Simulation summary

DFT (PBEsol) run on Fe3Co3Pt2 (space group Fmmm, No. 69), -2.25% biaxial strain in the (010) plane (remark: doubtful) finished: E_strained − E_unstrained = 11.85 meV per atom
r²SCAN+rVV10 run on titanium(III) chloride (TiCl3), 2D sheet finished: total magnetic moment per atom = 0.25 μB per atom
MGGAC run on Cu2MnF6 (space group C2/m) finished: DOS within ~0.2 eV of EF = 0.745 states/eV per atom, spin polarization near the Fermi level = -50.81 %, largest local spin magnetic moment μ_spin = 3.989 μ_B
PET-OMat-S (machine-learned potential) run on Zr2HfCu3 (space group P4/mmm, No. 123) finished: lowest zone-center optical phonon frequency (negative if imaginary) = 69.62 cm^-1
PBEsol+DMFT run on SrInVF6 (space group P312, No. 149) finished: maximum PM-phase persistent d-shell moment = 2.899 μ_B, largest instantaneous d-electron local moment = 2.976 μ_B
HSE06 hybrid DFT run on Y2Pt2In (space group P4/mbm), -1.5% biaxial strain in the (001) plane finished: calculated E_gap = 0.00 eV
GW (G0W0 from r²SCAN) run on antiperovskite Sr3GeO (space group Pnma, No. 62), -2.4% uniaxial strain along [010] (remark: doubtful: the k-mesh, or the interpolation on it, may be too coarse) finished: calculated minimum direct energy gap = 0.870 eV
HSE06 hybrid DFT run on ordered SrS0.25Se0.75 (space group Cmmm, No. 65) finished: calculated minimum direct energy gap = 3.147 eV, hole effective mass (harmonic mean over directions) = 0.460 m_e
DFT-LDA run on LaCoAl4 (space group Cmcm, No. 63) (remark: doubtful: it includes the strain energy of another functional's geometry) finished: formation enthalpy = -0.51 eV atom⁻¹
r2SCAN meta-GGA run on Ca3YNP2 (space group Immm, No. 71), -1.5% uniaxial strain along [001] finished: hole effective mass (harmonic mean over directions) = 0.304 m_e, E_strained − E_unstrained = 2.300 meV per atom, σ_uniaxial (tensile > 0) = -2.163 GPa
r2SCAN meta-GGA run on Al8C2S7O (space group Cm), -1.5% biaxial strain in the (010) plane finished: hole effective mass (harmonic mean over directions) = 1.239 m_e, E_strained − E_unstrained = 3.260 meV per atom, average in-plane stress (tensile positive) = -1.844 GPa
DFT-LDA run on CrVZrN3 (space group P3m1), -0.75% biaxial strain in the (0001) plane finished: total magnetic moment per atom = 0.32 μB per atom
r2SCAN meta-GGA run on CoNi3SiGe (space group P3m1, No. 156), at 9 GPa finished: DOS within ~0.2 eV of EF = 0.533 states/eV per atom
DFT (PBEsol) run on V2AlB2 (space group Cmmm), on the lattice of Mn2AlB2 finished: total magnetic moment per atom = 0.09 μB per atom
PET-MAD-S 1.6 (machine-learned potential) run on Pd8SbP2 (space group C2/m) finished: lowest zone-center optical phonon frequency (negative if imaginary) = 42.98 cm^-1
r²SCAN+SOC run on Pd5AuGe3 (space group P63/mcm), at 2.5 GPa finished: DOS within ~0.4 eV of EF = 0.414 states/eV per atom
vdW-DF3-opt1 run on PtCo3Al4 (space group P4/mmm, No. 123) finished: DOS within ~0.2 eV of EF = 0.324 states/eV per atom
DFT (PBEsol) run on ThTeF2 (space group Pmmn) (remark: doubtful) finished: mean electronic dielectric constant ε∞ = 7.911, long-wavelength refractive index n∞ averaged over polarisation directions = 2.813
r²SCAN+D4 run on CdHg2S2Se (space group R3m, No. 160) finished: mean atomic volume = 26.8 Å^3/atom
MS-B86bl run on NbPt (space group P4/nmm, No. 129) finished: formation enthalpy = -0.58 eV atom⁻¹
MACE-MPA-0 (machine-learned potential) run on Al4BAs4Sb (space group R3m, No. 160) finished: lowest zone-center optical phonon frequency (negative if imaginary) = 45.25 cm^-1
DFT (PBEsol) run on EuAgTeF (space group P4/nmm, No. 129) finished: total magnetic moment per atom = 1.75 μB per atom
MACE-MPA-0 (machine-learned potential) run on W3RuS4 (space group P-1, No. 2) finished: lowest zone-center optical phonon frequency (negative if imaginary) = 71.32 cm^-1
r²SCAN+rVV10 run on TaMo2Te6 (space group P-6m2, No. 187) finished: crystallographic density Dx = 7.709 g/cm3, mean distance to the closest neighbouring atom = 2.749 Å, lattice parameter along the a axis = 3.594 Å, c = 21.92 Å, average Ta-site bond length (6 nearest neighbors) = 2.780 Å